* perovskite CaTiO3 with 1 Mg for Ti and 2 Nb for Ti in 8 formula units, lowest arrangement found, stress-free, space group P1, pseudocubic axes a ≤ b ≤ c: PBEsol on r²SCAN+rVV10 geometries (remark: not checked against measurements) mean Born dynamical charge of oxygen in the a direction -2.89 e, mean oxygen dynamical effective charge along the b axis -2.91 e, ⟨Z*_cc⟩ of O -2.86 e
* perovskite-type BaTiO3 in which neodymium replaces 4 of the barium atoms and aluminum replaces 4 of the titanium atoms in 8 formula units, single SQS, fully relaxed, space group Cc, pseudocubic a ≤ b ≤ c: PBEsol on r²SCAN+rVV10 geometries (remark: not checked against measurements) mean Born dynamical charge of oxygen in the a direction -2.80 e, mean oxygen dynamical effective charge along the b axis -2.80 e, ⟨Z*_cc⟩ of O -2.77 e